LDA gives aluminum and niobium co-doped tetragonal-phase HfO2 (P42/nmc), at 6.25% and 6.25% of cation sites, respectively (clamped to the polar phase's (001) plane at 0% biaxial strain, in its own lowest orientation, one quasi-random Hf28Al2Nb2O64 cell) (remark: not checked against measurements; the tetragonal cell is distorted, and is tetragonal only on average) a mean optical dielectric constant of 5.15.
rev-vdW-DF2 predicts that splitting of chemisorbed SiCl3 into adsorbed SiCl2 and a chlorine adatom on Si-terminated C54-type TiSi2(111) has a transition-state Si–Cl bond length for the bond being broken of 2.86 Å, a magnitude of the imaginary frequency at the transition state in the rigid-slab approximation of 53 cm^-1, a net charge on the adsorbate at the saddle point (Bader partitioning) of -0.83 e and a change in forward activation energy on including zero-point energy of -0.01 eV.